{"compound": "double perovskite barium magnesium tungstate", "method": "DFT-r2SCAN", "density ρ [g/cm^3]": 7.21, "E_hull (compound itself excluded from the hull) [meV per atom]": -54, "cohesive energy [eV per atom]": 6.08}
{"compound": "scandium molybdenum nitride ScMoN", "space_group": "No. 129", "method": "DFT-r2SCAN", "density ρ [g/cm^3]": 6.52, "cohesive energy [eV per atom]": 6.12, "density of states at the Fermi energy [per eV per atom]": 0.299}
{"compound": "InAsTe3", "space_group": "No. 160", "method": "r2SCAN+rVV10", "density ρ [g/cm^3]": 5.82, "E_hull (compound itself excluded from the hull) [meV per atom]": 61, "cohesive energy [eV per atom]": 2.78}
{"compound": "Dy-Co-Cu compound Dy3Co3Cu", "space_group": "No. 63", "method": "DFT-r2SCAN", "density ρ [g/cm^3]": 9.41, "E_hull (compound itself excluded from the hull) [meV per atom]": 32, "density of states at the Fermi energy [per eV per atom]": 0.35}
{"compound": "potassium silver bismuth chloride K2AgBiCl6", "space_group": "No. 225", "method": "r2SCAN+rVV10", "density ρ [g/cm^3]": 3.36, "E_hull (compound itself excluded from the hull) [meV per atom]": 81, "cohesive energy [eV per atom]": 3.07}
{"compound": "ordered PbSe0.75S0.25", "space_group": "No. 123", "method": "r2SCAN+rVV10", "density ρ [g/cm^3]": 8.06, "E_hull (compound itself excluded from the hull) [meV per atom]": 7, "cohesive energy [eV per atom]": 3.61}
{"compound": "dreyerite (bismuth vanadium tetraoxide)", "method": "DFT-r2SCAN", "density ρ [g/cm^3]": 6.26, "E_hull (compound itself excluded from the hull) [meV per atom]": -61, "cohesive energy [eV per atom]": 5.17, "experimental value": "density 6.25 g/cm³ (dreyerite, X-ray)"}
{"compound": "barium gadolinium chloride BaGdCl5", "space_group": "No. 15", "method": "r2SCAN+rVV10", "density ρ [g/cm^3]": 4.37, "E_hull (compound itself excluded from the hull) [meV per atom]": -6, "cohesive energy [eV per atom]": 4.72}
{"compound": "ruthenium boride Ru36B", "space_group": "No. 164", "system": "non-spin-polarized", "method": "DFT-r2SCAN", "density ρ [g/cm^3]": 12.26, "cohesive energy [eV per atom]": 6.27, "density of states at the Fermi energy [per eV per atom]": 0.81}
{"compound": "Sc3AlN2", "space_group": "P63/mmc", "method": "DFT-r2SCAN", "density ρ [g/cm^3]": 3.62, "E_hull (compound itself excluded from the hull) [meV per atom]": 60, "cohesive energy [eV per atom]": 5.78, "density of states at the Fermi energy [per eV per atom]": 0.35}
{"compound": "zinc gold aluminum fluoride ZnAu2AlF7", "space_group": "No. 74", "method": "DFT-r2SCAN", "density ρ [g/cm^3]": 7.24, "E_hull (compound itself excluded from the hull) [meV per atom]": 203, "cohesive energy [eV per atom]": 3.82}
{"compound": "Sc4SeS4", "space_group": "No. 12", "method": "r2SCAN+rVV10", "density ρ [g/cm^3]": 3.56, "E_hull (compound itself excluded from the hull) [meV per atom]": 45, "cohesive energy [eV per atom]": 5.69, "density of states at the Fermi energy [per eV per atom]": 0.42}
{"compound": "U3Co2Ni4", "space_group": "Cmcm", "method": "DFT-r2SCAN", "density ρ [g/cm^3]": 13.88, "E_hull (compound itself excluded from the hull) [meV per atom]": 44, "cohesive energy [eV per atom]": 5.11, "density of states at the Fermi energy [per eV per atom]": 0.81}
{"compound": "BaSr2Ca2F10", "space_group": "I4/mmm", "method": "DFT-r2SCAN", "density ρ [g/cm^3]": 4.10, "E_hull (compound itself excluded from the hull) [meV per atom]": 32, "cohesive energy [eV per atom]": 5.44}
{"compound": "rubidium strontium iodide Rb4SrI6", "space_group": "No. 167", "method": "DFT-r2SCAN", "density ρ [g/cm^3]": 3.72, "E_hull (compound itself excluded from the hull) [meV per atom]": 5, "cohesive energy [eV per atom]": 2.92}
{"compound": "Fe-Zn compound Fe2Zn5", "space_group": "No. 127", "method": "revTPSS", "density ρ [g/cm^3]": 7.92, "density of states at the Fermi energy [per eV per atom]": 0.42}